crystal  symmetry  system  theory  remark  result
zinc blende Ge₀.₅Si₀.₅  -  nitrogen-on-germanium substitution (N_Ge), ordered host, q = 0, spin moment 1 μB, N relaxes away from the lattice site  HSE06 (partly with r2SCAN force constants) + T-matrix and Boltzmann transport  the same calculation in r2SCAN missed its lab check; leaves out scattering by the defect's spin or reorientation; from a small supercell, whose images affect the defect strongly; the real, disordered material conducts heat much less well  defect concentration giving ΔκL/κL,0 = −10% at room temperature 3.6e+18 per cm³; defect concentration giving ΔκL/κL,0 = −50% at room temperature 4.6e+19 per cm³
initially clean Si(100)-p(2×2) (asymmetric dimers) with 3.4 F/nm² added  -  recoil ejection of F from the surface, outermost F atom with 1 F-Si bond to the surface, recoil along the outward surface normal, 1.18 nm² cell, 0 K  r2SCAN molecular dynamics  not checked against measurements  estimated kinetic energy remaining in the outward motion of F once free of the surface, given a recoil of 6.846 eV 0.18 eV; estimated kinetic energy remaining in the outward motion of F once free of the surface, given a recoil of 8.344 eV 1.97 eV
single molybdenum adatom at an A-type step, with its square microfacet, on Ir(111)  -  -  transition-state theory on PBEsol with r2SCAN+rVV10's prefactor  the same calculation in r2SCAN+rVV10 missed its lab check on barriers  hopping rate per path along the step edge, at its foot, at 25 °C 7.9e-09 s⁻¹; hopping rate per path along the step edge, at its foot, at 100 °C 0.00013 s⁻¹; hopping rate per path along the step edge, at its foot, at 250 °C 9.0 s⁻¹; hopping rate per path along the step edge, at its foot, at 400 °C 4200 s⁻¹
S segregant at the Al-terminated Ir(111)/α-Al₂O₃(0001) coincidence interface  -  areal solute density 1/0.77 nm⁻², commensurate 3:1 surface cells, θ = 30°, ε(Al₂O₃) = -1.1%, -1.1%  DFT-PBEsol  the same calculation in r2SCAN missed its lab check; an idealized interface, with no sites tried inside the Al2O3; the cell's two interfaces act on each other across the thin layer  solute-induced change in the work of separation per solute atom in the Rice-Wang model, solute on the Ir side after fracture (negative = embrittling) -3.28 eV
amorphous In-Ga-Zn oxide (In:Ga:Zn = 1:3:6)  -  Ga atom (neighbours O at 1.84, 1.88 and 1.93 Å; H at 1.56 Å; nearest metal Zn at 3.02 Å; 1.56 Å from the defect) at an O vacancy holding one H (charge -1; as H on metal; the missing O was bonded to 2 Ga and 2 Zn; nearest metals Ga at 1.8 Å, Ga at 2.2 Å, Zn at 2.4 Å, Zn at 2.6 Å and Zn at 2.9 Å)  DFT-r2SCAN  such values missed their lab check; a learned potential made the glass; metals trap two of the electrons, and in HSE06 such forms are almost never as stable as charge +1; the sign means little, as η is near 1  ⁷¹Ga quadrupolar coupling constant C_Q -17.9 MHz; quadrupolar asymmetry parameter ηQ 0.94
polar orthorhombic (Pca21) Hf0.5Zr0.5O2 with Ca on 3.12% of the cation sites and compensating vacancies on 1.56% of the O sites  -  clamped to the polar phase's (111) plane at -1% biaxial strain, in its own lowest orientation, one quasi-random Zr16Hf15CaO63 cell  r2SCAN+rVV10  -  volume/cation 33.32 Å³; average biaxial film stress σf (compressive negative) -3.7 GPa
Al(CH₂CHCH₂)(C₂H₅)(ads) → Al(CH₂CHCH₂)(ads) + C₂H₅(ads) on mixed-terminated (Al/Ni) NiAl(110)  -  -  RPBE//rev-vdW-DF2  -  forward activation barrier from the adsorbed reactant 0.83 eV
the reaction Al(CH3CH(CH2)CH3)Cl2* → Al(CH3CH(CH2)CH3)Cl* + Cl* on Al-terminated Al3Ti(110)  -  -  r2SCAN+rVV10//rev-vdW-DF2  the same calculation in rev-vdW-DF2 missed its lab check  forward activation barrier from the adsorbed reactant 0.23 eV; apparent activation barrier, referenced to the gas-phase reactant -1.76 eV
bare monoclinic ZrO2(-111)  -  surface Zr atom (bonded to 6 O, and to O of the adsorbate; 1.2 Å below the adsorbate-free surface's top heavy atom) beside reacted H2O (split into OH (on Zr) and H (on O)), coverage 0.75 per nm²  r2SCAN ΔSCF on r2SCAN+rVV10 geometries  its lab check passed, but had no case like this; other products may be lower; less sure for a transition metal in a compound  Zr 3d5/2 BE shift from the substrate signal -0.16 eV; initial-state contribution to the Zr 3d5/2 core-level shift relative to the substrate peak -0.33 eV; Zr 3d5/2 final-state shift vs. the substrate line 0.17 eV
gas-phase ion-pair formation e⁻ + VCl3(NHMe) → VCl2(NHMe)⁺ + Cl⁻ + e⁻  -  -  r2SCAN-D4//ωB97X-D3(BJ)  not checked against measurements; the double hybrid and the other functionals disagree  thermochemical onset at 0 K 8.01 eV
Hf2SnC MAX phase  P63/mmc  -  r2SCAN + Boltzmann transport with electron-phonon scattering  this method missed its lab check on Hall coefficients for a constant mean free path  initial slope dρ_H/dB of the ordinary Hall resistivity for B ∥ a at 295 K (negative if electron-like) -1.42 ×10⁻¹⁰ m³/C; low-field ordinary Hall coefficient RH at 295 K for B ∥ c -0.077 ×10⁻¹⁰ m³/C; orientation-averaged normal Hall coefficient at 295 K (low field, negative for n-type conduction) -0.971 ×10⁻¹⁰ m³/C; lattice-scattering-limited Hall mobility at 295 K based on averages over directions 6.4 cm²/Vs
a shorted capacitor of wurtzite ZnO (0001) between Pd(111) electrodes  -  8 cation planes thick, fcc Pd strained to fit the film, abrupt single-domain model  r2SCAN+rVV10  not checked against measurements  relative change in out-of-plane lattice spacing from bulk to film center at the same in-plane lattice 0.0 %; mean out-of-plane polar cation–anion displacement δz in the bulk crystal 0.63 Å
sixth transition state in the aqueous cleavage of the Si-N bond of Si(NH2)2(OH)-NHSiH3 (a cluster model of silicon nitride) by HF2⁻ with NH4⁺  -  3 further explicit waters, etchant at 1 mol/L, its parts already together, associative path; at this point: Si-N breaks  B3LYP-D4/C-PCM  -  Si–N distance to the leaving group 2.541 Å; imaginary frequency magnitude 85 cm^-1
gas-phase ligand exchange Ni(CH2CHCH2)Cp + AlCl3 → NiCpCl + Al(CH2CHCH2)Cl2  -  -  ωB97X-D3(BJ)  -  length of the reacting Ni–C bond in the first reactant 1.94 Å; Mayer bond index for the Ni-C bond that reacts in the first reactant 1.96; Ni Hirshfeld charge (first reactant) 0.10 e; length of the aluminum–chlorine bond that reacts in the second reactant 2.07 Å; Mayer bond order (MBO) of the reactive Al–Cl bond in the second reactant 1.27; Hirshfeld atomic charge q(Al) in the second reactant 0.54 e
a free-standing (-111) film of 5 cation layers cut from monoclinic (P21/c) Hf0.5Zr0.5O2  -  Hf and Zr in alternate planes, with 4 H2O taken up on each face per 44 Å² cell  LDA on r2SCAN+rVV10 geometries  not checked against measurements  energy above the monoclinic bulk (space group P21/c), with H₂O referenced to the free molecule at 0 K -228.4 meV per cation
rutile TiO₂ with 2 Ti replaced by Ce in a supercell of 8 formula units  -  SQS, no configurational averaging, zero stress, space group: P1  DFT-PBEsol  not checked against measurements; the rutile cell is partly reconstructed  wavenumber of the lowest-lying optic mode at the Brillouin-zone centre (24-atom cell, no LO–TO splitting) 49 cm^-1; maximum optical phonon frequency at Γ (24-atom cell, LO–TO splitting neglected) 771 cm^-1